Simulation summary

| Compound | Method | Remark | Complex binding energy (> 0 is attractive) for neutral defects [eV] |
|---|---|---|---|
| P on N's site beside a vacancy of N in free-standing monolayer h-BN | r²SCAN+rVV10 | depends on the cell's size; not checked against measurements | 1.20 |